Calculated properties

Within r2SCAN+rVV10, the reaction Ge-Ge + H2O → Ge-OH + H-Ge of one molecule with one Ge-Ge bond in GeSe with an amorphous structure (at one 2.59 Å bond picked for a low transition state and for a low product, with the attacked Ge bonded to 2 Se and 1 Ge, and the leaving Ge to 3 Se and 1 Ge at angles of 107°, 116° and 122° to the bond, with the molecule beside it, before it reacts) (remark: a learned potential made the glass) is found to have an atoms-in-molecules (AIM) charge on the Ge undergoing attack of 0.47 e, an AIM charge on the departing germanium atom of 0.66 e, an AIM charge on the oxygen atom from the reactant molecule of -1.24 e and a net atomic charge of the transferred H from Bader analysis of 0.61 e. The reaction Ge-S + HBr → Ge-Br + H-S of one molecule with one Ge-S bond in GeS2 with an amorphous structure (empty glass, r(Ge–S) = 2.14 Å, one bond chosen for a low product energy, attacked GeS_3, leaving SGe_2, angle to the bond 104°) was studied in r2SCAN+rVV10 (remark: a learned potential made the glass), where its atoms-in-molecules (AIM) charge on the Ge undergoing attack equals 1.31 e and its AIM charge on the departing sulfur atom equals -0.64 e.